| Compound | Space group | Case | Theory | Remark | Density of electronic states g(E) within roughly 0.4 eV on either side of the Fermi level [states/eV per atom] |
|---|---|---|---|---|---|
| Y5Si3 | P6_3/mcm | Cd dopant on a Si site, 1 in 18 | GGA-PBEsol | - | 0.737 |
| V2Rh2In | I4/mmm | - | vdW-DF-cx | doubtful: the average over energy may be far from the value at the Fermi level itself, and can even change the other way | 0.815 |
| HfSnS2Te2 | P-3m1 | neutral Sn vacancy, 24-atom cell | rVV10 | - | 0.284 |
| In3AsSb2 | C2/m | P substituting for Sb (next to 5 In and 1 Sb), 1 in 8 | optPBE-vdW | - | 0.417 |